Ta-W-Sn-Bi compound Ta3W13SnBi [I4mm] | r2SCAN | formation energy 0.03 eV/atom
Ag3Be6O6(BO3) [P-62m] | HSE06 | formation energy -2.01 eV/atom
hafnium tantalum silicide Hf3Ta2Si3 [P63/mcm] | r2SCAN | magnetic moment 0.00 μB/atom
scandium aluminum telluride ScAl2Te4 [R-3m] | optB88-vdW | density 4.61 g/cm³ | energy above competing phases 72 meV/atom | states at Fermi level 0.49 per eV per atom
vanadium antimonide VSb2 [I4/mcm], elements: metals | r2SCAN (remark: another defect is cheaper) | energy of the cheapest swap of two unlike atoms 2.57 eV
Ni-In compound NiIn2 [Fddd], slab: large | r2SCAN (remark: +1.02 eV on another face) | adsorption energy of H less that of S by r2SCAN 1.22 eV
Ti16V7SiO40 [P-1] | r2SCAN+U | magnetic moment 0.36 μB/atom
CuZnGaSe3 [Cm], (51-2) surface | r2SCAN | surface energy 0.44 J/m2